Simulation summary

Pd5In (space group P4/mmm) by r²SCAN => ρ0 × λ (∥ c) 10.75 10⁻¹⁶ Ω m²
SrTi2Pt2 (space group I4/mmm), on the lattice of SrZr2Pt2 by r²SCAN => ρ0 × λ (∥ c) 25.01 10⁻¹⁶ Ω m²
SrCaPt₂Ga₂ (space group No. 164), on the lattice of SrYPt2Ga2 by GGA-PBEsol => ρ0 × λ (∥ c) 29.80 10⁻¹⁶ Ω m²
Cu₃Ga₂Al (space group No. 123) by r²SCAN => ρ0 × λ (∥ c) 18.46 10⁻¹⁶ Ω m²
Ca₂Ni (space group No. 140), on the lattice of Ca2Rh by GGA-PBEsol => ρ0 × λ (∥ c) 15.94 10⁻¹⁶ Ω m²
Ca2Pd3Si (space group R-3m) by r²SCAN => ρ0 × λ (∥ c) 14.86 10⁻¹⁶ Ω m²
Ti2Au2C (space group R-3m) by r²SCAN => ρ0 × λ (∥ c) 26.56 10⁻¹⁶ Ω m²
MgMo₂Au₃ (space group No. 123) by r²SCAN => ρ0 × λ (∥ c) 26.08 10⁻¹⁶ Ω m²
AlB2-type MgB2 (space group P6/mmm) by r2SCAN+D3(BJ) => ρ0 × λ (∥ c) 10.54 10⁻¹⁶ Ω m²
SrCuGe (space group No. 187) by GGA-PBEsol (remark: doubtful: two programs disagree under PBEsol) => ρ0 × λ (∥ c) 33.56 10⁻¹⁶ Ω m²
YLaAl2Si2 (space group P-3m1) by GGA-PBEsol => ρ0 × λ (∥ c) 45.01 10⁻¹⁶ Ω m², VRH Poisson's ratio 0.214, speed of sound (longitudinal, polycrystalline) 6.090 km s⁻¹, transverse acoustic velocity vT in polycrystalline form 3.675 km s⁻¹, Debye temperature from elastic constants 439.1 K
Ta2ZrWC2 (space group P3m1), on the lattice of Ta2NbWC2 by r²SCAN => ρ0 × λ (∥ c) 72.84 10⁻¹⁶ Ω m²